DFT results

| Compound | Space group | System | Functional | Result |
|---|---|---|---|---|
| Cu2ZnPbTe4 | I-42m | - | r²SCAN+SOC | electronic density of states near the Fermi level (within about 0.2 eV) 0.239 states/eV per atom |
| ZrInSi2 | P4/mmm | - | DFT (PBEsol) | electronic density of states near the Fermi level (within about 0.2 eV) 0.596 states/eV per atom; direction-averaged Drude plasma frequency 6.930 eV; in-plane Drude plasma frequency 6.814 eV; Drude plasma energy ħω_p along the c axis 7.157 eV; orientationally averaged ρλ figure of merit 8.161 10⁻¹⁶ Ω m²; (ρλ)_ab 8.232 10⁻¹⁶ Ω m² |
| ZnAl3 | C2/m | - | r2SCAN meta-GGA | electronic density of states near the Fermi level (within about 0.2 eV) 0.339 states/eV per atom; average Fermi velocity 12.84 10⁵ m/s; direction-averaged Drude plasma frequency 11.04 eV; orientationally averaged ρλ figure of merit 6.108 10⁻¹⁶ Ω m² |
| niggliite (PtSn) | - | (0001) in-plane biaxial strain of +1.5% | DFT-LDA | electronic density of states near the Fermi level (within about 0.2 eV) 0.387 states/eV per atom; average Fermi velocity 9.449 10⁵ m/s |